DFT results

r2SCAN run on wulfenite (PbMoO4) (I41/a), (101) surface finished: surface energy γ = 0.32 J/m2
r²SCAN+U run on La2FeGaO6 (P21/c), (010) surface finished: surface energy γ = 1.30 J/m2
r²SCAN+rVV10 run on SnCdAg2Te3S (Cm), (010) surface plane (remark: perhaps lowered by a distortion) finished: surface energy γ = 0.47 J/m2
r²SCAN+rVV10 run on HfIn (P4/mmm), (101) surface finished: surface energy γ = 1.56 J/m2